Formula & Space group & Functional & Result \\
\hline
tetragonal MgIn2Al & I-4m2, No. 119 & DFT (r2SCAN) & absorption of a small sphere in water (400 to 700 nm) 3.4 μm²/μm³; absorption of a small sphere in water (700 to 1350 nm) 1.1 μm²/μm³ \\
tetragonal NaLiCr2N4 & I-4, No. 82 & hybrid DFT (HSE06) & calculated band gap 0.07 eV \\
triclinic BaCaBiAmO6 & P-1, No. 2 & DFT (r2SCAN) & net moment 0.00 μB/atom \\
orthorhombic ScZrNiCu & Amm2, No. 38 & DFT (r2SCAN) & colour CIELAB (L*) 78; colour CIELAB (a*) 3; colour CIELAB (b*) 6; colour CIELAB (C*) 6 \\
rhombohedral BaSr2Ag9 & R-3m, No. 166 & DFT (r2SCAN) & electrons per atom (filled shells, Ba 5p) 6.0; band centre from the Fermi level (filled shells, Ba 5p) -14.10 eV; electrons per atom (filled shells, Ag 4d) 9.9; band centre from the Fermi level (filled shells, Ag 4d) -4.83 eV \\
Sr3Pd2In9 & Immm & DFT (r2SCAN) & unscreened plasma energy of free electrons 3.41 eV; least unscreened plasma energy over polarisations 3.13 eV; lowest plasmon 11.38 eV; plasmonic quality −ε1/ε2 at 633 nm 0.22; sunlight absorbed by an opaque piece 38 %; daylight through a 10 nm film 23 % \\
tetragonal Zr2AuSb3 & P-4m2, No. 115 & DFT (r2SCAN) & field gradient Vzz (Zr) -1.49 ×10²¹ V/m²; field gradient's asymmetry (Zr) 0.81; quadrupole coupling size (Zr) 6.32 MHz; highest NQR line (Zr) 1.73 MHz \\
monoclinic YbIrF7 & P2_1, No. 4 & DFT (r2SCAN) & mean Bader charge (Yb) 2.35 e; mean Bader charge (Ir) 2.25 e; mean Bader charge (F) -0.66 e \\
rhombohedral LiZn4P3 & R-3m, No. 166 & DFT (r2SCAN) & volume 17.4 Å³/atom \\
SrCaNF & R3m & DFT (r2SCAN) & gap slope with pressure 62.5 meV/GPa; calculated gap slope with log volume -4.07 eV; calculated least direct gap slope with log volume -4.16 eV; hydrostatic bulk modulus 65.0 GPa \\
Ti3In3Al2 & P-62m & DFT (r2SCAN) & quadrupole coupling size (In) 148 MHz; highest NQR line (In) 24.6 MHz; field gradient Vzz (Al) 0.50 ×10²¹ V/m²; field gradient's asymmetry (Al) 0.18; quadrupole coupling size (Al) 1.78 MHz; highest NQR line (Al) 0.529 MHz \\
hexagonal BaPd3Sn2 & P6/mmm, No. 191 & DFT (r2SCAN) & interband ε2 (3 eV) 7.3; interband ε2 (5 eV) 6.7 \\
orthorhombic GaSiF5 & Immm, No. 71 & DFT (r2SCAN) & volume 15.5 Å³/atom \\
rhombohedral Zr2Rh3Si & R-3m, No. 166 & DFT (r2SCAN) & unscreened plasma energy of free electrons 4.51 eV; least unscreened plasma energy over polarisations 3.63 eV; lowest plasmon 19.22 eV; plasmonic quality −ε1/ε2 at 633 nm 0.06; sunlight absorbed by an opaque piece 38 %; daylight through a 10 nm film 18 % \\
monoclinic C14H8Cu2N14 & P2_1/c, No. 14 & r2SCAN+rVV10 shifted to the HSE06 gap & onset of direct absorption at 1 per μm 3.52 eV; calculated onset above band gap 0.02 eV; onset of direct absorption at 10 per μm 3.85 eV; direct absorption at 589 nm 0.00 per μm; efficiency of an ideal solar cell 0.5 μm thick by direct absorption 1.1 % \\
monoclinic MgTi2S4 & C2, No. 5 & hybrid DFT (HSE06) & sizes of the largest moments within atomic spheres (Ti) 0.84 μB \\
tetragonal AuZr2O2 & I4/mmm, No. 139 & DFT (r2SCAN) & calculated band gap 0.00 eV \\
orthorhombic Zr2N2Se & Immm, No. 71 & DFT (r2SCAN) & mean electron mass 0.52 m_e \\
orthorhombic Fr2MnTe2 & Ibam, No. 72 & DFT (r2SCAN) & mean field temperature 358 K; Curie Weiss temperature -375 K \\
GaRh3O6 & P2/m & DFT (r2SCAN) & calculated band gap 0.00 eV \\
Sn3Se2S & P-3m1 & r2SCAN+rVV10 & absorption of a small sphere in water (400 to 700 nm) 8.2 μm²/μm³; absorption of a small sphere in water (700 to 1350 nm) 2.3 μm²/μm³ \\
orthorhombic Be2ZnH6 & Ibam, No. 72 & DFT (r2SCAN) & nearest neighbours (Be–H) 1.43 Å; nearest neighbours (Zn–H) 1.64 Å \\
monoclinic Pd8PtSb2 & C2/m, No. 12 & DFT (r2SCAN) & colour CIELAB (L*) 81; colour CIELAB (a*) 2; colour CIELAB (b*) 2; colour CIELAB (C*) 3 \\
VRh & Cmmm & DFT (r2SCAN) & energy of formation -0.44 eV/atom \\